DFT results

Fe5Ni4Si3 (space group C2/m); N12; net magnetic moment μ: 0.74 μB/atom
Ni₃Co (space group #194), +2.4% equibiaxial strain in (0001), other strain components zero; HSE06 hybrid DFT (remark: doubtful: the cells may be in different spin or electronic states, so their differences needn't come from the stated change); net magnetic moment μ: 1.08 μB/atom [lab value: unstrained Co0.25Ni0.75 (alloy, fcc, Fm-3m): saturation moment per atom = 0.876 μB (298 K)]
MnNiTe₂O₈ (space group #164), keeping the MnNiSe₂O₈ lattice; HSE12s; net magnetic moment μ: 0.58 μB/atom
TiMoHfO₉ (space group #99); HSE06 hybrid DFT (remark: doubtful: it relaxed to a cell whose proportions differ from the given one's by over 8%); net magnetic moment μ: 0.33 μB/atom
tetracobalt nitride (space group #221); GAM; net magnetic moment μ: 1.38 μB/atom
Cu₂BiMnSe₄ (space group #121); DFT (PBEsol); net magnetic moment μ: 0.50 μB/atom
CoNi₄ (space group #139); DFT-LDA; net magnetic moment μ: 0.78 μB/atom
ZrRuFeSn (space group #216), keeping the ZrRuFeGe lattice; r2SCAN meta-GGA; net magnetic moment μ: 0.00 μB/atom
HfZrVS₆ (space group #146); SCAN+rVV10; net magnetic moment μ: 0.11 μB/atom
Co4Rh (space group I4/m), at 4 GPa; DFT-LDA; net magnetic moment μ: 1.20 μB/atom
TaFeIrNi (space group #47); r2SCAN meta-GGA; net magnetic moment μ: 0.47 μB/atom
MnAgIn₂Te₄ (space group #121), -1.5% equibiaxial strain in (001); HSE06 hybrid DFT; net magnetic moment μ: 0.52 μB/atom
VSn₂S₄Se₂ (space group #8), ferromagnetic order; rVV10; net magnetic moment μ: 0.10 μB/atom
MnFe₈Pd₃ (space group #47); WC; net magnetic moment μ: 2.18 μB/atom
Eu₂H₃Cl (space group #164), +1.6% equibiaxial strain in (0001); HSE06 hybrid DFT; net magnetic moment μ: 2.33 μB/atom
Rb₂CuCrCl₆ (space group #164), up-up-down spin configuration; HSE06 hybrid DFT; net magnetic moment μ: 0.10 μB/atom
MnFeS₂ (space group #115); HSEsol (remark: doubtful); net magnetic moment μ: 0.25 μB/atom
Heusler MnCo₂Ge, +1.5% equibiaxial strain in (001); r2SCAN meta-GGA; net magnetic moment μ: 1.26 μB/atom [lab value: unstrained MnCo2Ge (Fm-3m): saturation moment per atom = 1.28 μB]
SnMn₂F₆ (space group #162); HLE17; net magnetic moment μ: 1.11 μB/atom
Cr₂Cu₂SbS₆ (space group #12), ↑↑ spin arrangement; HSE06 hybrid DFT; net magnetic moment μ: 0.45 μB/atom
YTiF₆ (space group #225), -0.5% equibiaxial strain in (110); DFT (PBEsol); net magnetic moment μ: 0.12 μB/atom
D019 WCo3 (space group P63/mmc), +1.6% biaxial strain in the (10-10) plane, other dimensions held; HSE06 hybrid DFT; net magnetic moment μ: 0.80 μB/atom
RhCo3Ni2Ga6 (space group I4/mmm), +1.5% biaxial strain in the (110) plane; r2SCAN meta-GGA; net magnetic moment μ: 0.28 μB/atom
Ru₃Co₂ (space group #139), -1.2% axial strain in the [001] direction; r2SCAN meta-GGA (remark: doubtful: it relaxed to a cell whose proportions differ from the given one's by over 8%); net magnetic moment μ: 1.05 μB/atom
Mn₅Pt (space group #65); mTASK; net magnetic moment μ: 0.00 μB/atom
Co₄PtNi (space group #25); r2SCAN meta-GGA; net magnetic moment μ: 1.44 μB/atom
CrRh4 (space group I4/m), -3% biaxial strain in the (001) plane, other dimensions held; DFT (PBEsol); net magnetic moment μ: 0.10 μB/atom
FeSb₂O₆ (space group #136); HSE06 hybrid DFT; net magnetic moment μ: 0.45 μB/atom
MgMn₂SeTe₂ (space group #71); WC (remark: not the ground state); net magnetic moment μ: 1.61 μB/atom
copper metavanadate (space group #2), -0.8% equibiaxial strain in (001); HSE06 hybrid DFT; net magnetic moment μ: 0.11 μB/atom
Y3Co7Cu2 (space group R-3m); r2SCAN meta-GGA; net magnetic moment μ: 0.73 μB/atom
europium oxybromide (space group #129), +2.4% strain along the [001] axis, no transverse cell relaxation; rev-vdW-DF2; net magnetic moment μ: 2.00 μB/atom